HSE06-D3(BJ)//r2SCAN+rVV10 predicts that the etch step (*Si)2(*SiH)SiF + HF(g) + H2O(g) → (*Si)2SiF2 + *SiH2 + H2O(g) (HF breaking the Si-Si dimer bond, with H2O as the proton's relay; doped with P; P in place of a subsurface Si, two bonds from the site) on H-terminated Si(100)-(2×1) (one H per dimer atom) (periodic slab with a lateral area of 1.18 nm²) (remark: a state is metallic, and so sensitive to the k-mesh; its electronic state is in doubt; its k-points omit Γ, so the gap may be too wide; the saddle covers only part of the step) has a calculated energy gap Eg of the thin slab with its surface states at the transition state of 0.00 eV.

r2SCAN+rVV10 predicts that the etch step (*O)2Si(OH)2 + H2O(g) → (*O)Si(OH)3 + *OH (H2O breaking the Si-O back bond, with a neighbouring group of the surface as the proton's relay; once the site has reacted with 1 H2O) on amorphous SiO2 with 4.1 OH per nm² (at the Si that starts bonded to O at 1.61, O at 1.63, O at 1.63 and O at 1.63 Å, whose 1.63 Å bond breaks, 1.45 nm² cell) (remark: one patch of a glass that a learned potential made; one site of one small amorphous model; the surface is metastable, as it has a lower form) has a calculated band gap of the thin slab before the reaction step, including surface states of 6.30 eV, a calculated energy gap Eg of the thin slab with its surface states at the transition state of 6.10 eV and a calculated post-reaction thin-slab bandgap (products adsorbed, surface states included) of 6.46 eV.